ordered Mg0.5Zn0.5O [R3m], biaxial ε_∥ = -2.25%, (10-10) plane
functional: GGA-PBEsol
strain energy per atom: 7.339 meV/atom
mean in-plane stress (negative in compression): -4.256 GPa

CdHg2Zn2S5 [Imm2]
functional: revTPSS
volume: 23.3 Å³/atom

YSc6InN8 [Pmm2], +1.5% biaxial strain in the (001) plane
functional: GGA-PBE
volume: 12.4 Å³/atom

alpha-Ti [P63/mmc], biaxial ε_∥ = +1.6%, (0001) plane
functional: GFN1-xTB (tight binding)
strain energy per atom: 8.722 meV/atom
mean in-plane stress (negative in compression): 3.899 GPa

ordered CdSe0.4Te0.6 [I-4m2]
functional: r2SCAN+rVV10
electron effective mass m*: 0.09 mₑ

GeS, atomically thin sheet
functional: GGA-PBEsol
electron affinity χ: 3.47 eV

ordered BiScSe0.5Te2.5, atomically thin sheet
functional: HSE06 hybrid DFT
remark: doubtful
E_vac − E_VBM: 5.54 eV

zincblende GaBi [F-43m]
functional: GGA-PBEsol
density of electronic states g(E) within roughly 0.2 eV on either side of the Fermi level: 0.108 states/eV per atom

macedonite (PbTiO3)
functional: GW (G₀W₀@PBE)
theoretical band gap: 3.30 eV

SrCd2O3 [Cmmm]
functional: GGA-PBEsol
theoretical band gap: 0.00 eV

Ge9C [Cm], -1.5% biaxial strain in the (010) plane
functional: GGA-PBEsol
density of electronic states g(E) within roughly 0.2 eV on either side of the Fermi level: 0.084 states/eV per atom
strain energy per atom: 5.484 meV/atom
mean in-plane stress (negative in compression): -2.793 GPa

Ag3Hg [Pm-3m], cell parameters taken from Ti3Hg
functional: GGA-PBEsol
nearest-neighbor distance averaged over all atoms: 2.883 Å
average Ag-site bond length (12 nearest neighbors): 2.883 Å

wurtzite AlP, biaxial ε_∥ = +1%, (0001) plane
functional: GGA-PBE
strain energy per atom: 2.381 meV/atom
mean in-plane stress (negative in compression): 1.774 GPa

Au2PdSn2Sb [P-4m2]
functional: GGA-PBEsol
theoretical band gap: 0.00 eV

Y2Ni3PCl [R3m]
functional: MS2
remark: doubtful: it includes the strain energy of another functional's geometry
formation energy: -0.56 eV/atom

InGa5As3Sb3 [Cm]
functional: rSCAN
remark: doubtful: it includes the strain energy of another functional's geometry
formation energy: -0.29 eV/atom